Computed values

Formula  Symmetry  Case  Theory  Remark  l = 1 component of the spin population in the atom's PAW sphere [electrons]
m-HfO2  -  nearest-neighbor Zr(Hf)–Si(Hf) pair, charge -1, spin 1/2, about C1 symmetry, nucleus: O with 1 Si at 1.70 Å, 1 Hf at 2.12 Å and 1 Zr at 2.14 Å, 1.7 Å from the atom with the most spin  HSE06  -  0.033
wurtzite AlN  P63mc  Ca on Al's site next to Ca on Al's site, charge +1, spin 3/2, about C1 symmetry, nucleus: N with 3 Al at 1.90 to 1.94 Å and 1 Ca at 2.22 Å, 3.82 Å from the atom with the most spin  HSE06  the ground state is unsure  0.495
HfZrO4  Pc, monoclinic  nearest-neighbor Y(Hf)–La(Zr) pair, polar orthorhombic phase, Hf and Zr in alternate (001) planes, charge -1, spin 1/2, about C1 symmetry, nucleus: O with 1 Hf at 2.06 Å, 1 O at 2.08 Å, 1 Zr at 2.13 Å and 1 La at 2.33 Å, with the most spin  HSE06  this charge is never the stable one  0.459
baddeleyite (ZrO2)  -  nearest-neighbor Ge(Zr)–Ge(Zr) pair, charge -1, spin 1/2, about C1 symmetry, nucleus: O with 3 Zr at 2.13 to 2.18 Å, 2.54 Å from the atom with the most spin  HSE06  this charge is never the stable one  0.065
θ-Al2O3  C2/m, monoclinic  nearest-neighbor V(Al)–Ga(Al) pair, charge -2, spin 1/2, on the Al site with 4 O at a mean 1.77 Å and the Al site with 4 O at a mean 1.77 Å, about C1 symmetry, nucleus: O with 4 Al at 1.80 to 2.04 Å, 2.6 Å from the atom with the most spin  HSE06  -  0.028
ZnO  -  nearest-neighbor Ga(Zn)–Cu(Zn) pair, charge +1, spin 1/2, about C1 symmetry, nucleus: O with 1 Cu at 1.92 Å and 3 Zn at 1.96 to 2.00 Å, 1.92 Å from the atom with the most spin  HSE06  -  0.042